We ran PBE+D3(BJ) on a two-dimensional structure of PtSe₂ (bilayer, parallel stacking, Se over Se) and found that its cell length a is 3.704 Å, its mean distance to the closest neighbouring atom is 2.517 Å, its thickness between the outermost atoms is 8.828 Å and its spacing d between monolayer centers in the bilayer is 6.173 Å.

When CsSnCl2Br (space group P4/mmm) is calculated with PBEsol (remark: doubtful: the gap is so narrow that the bands may be inverted), the electron effective mass m* is 0.07 mₑ.

We ran PBE on monoclinic ordered Mg₀.₂₅Zn₀.₂₅Cd₀.₅O (space group Pm, no. 6) (2:2 superlattice) and found that its directionally averaged hole effective mass (harmonic mean) is 0.422 mₑ.

We ran PBE on RbCl (space group Pm-3m) and found that its isotropic shear modulus μ (Hill approximation) is 8.72 GPa, its polycrystalline Young's modulus (Hill) is 22.35 GPa, its elastic constant C11 is 39.96 GPa, its elastic constant C12 is 5.54 GPa, its elastic constant C44 is 5.33 GPa and its VRH Poisson's ratio is 0.281. Experiment gives RbCl (Fm-3m) a Young's modulus of 19 GPa (polycrystal, 298 K). Experiment gives RbCl (cubic, Fm-3m) a Poisson's ratio of 0.29 (polycrystal, 293 K). Experiment gives RbCl (rock salt, Fm-3m) a shear modulus of 7.63 GPa (295 K, Hill average from single-crystal stiffnesses, ultrasonic pulse).